Simulation summary

chalcopyrite CdGeAs2, neutral Va_{Cd}
functional: DFT-r2SCAN
change in total supercell magnetisation on introducing a vacancy: 0.00 μ_B